DFT results

Cd3Al2Te6 (R3)
functional: GGA-PBEsol
bulk modulus: 28 GPa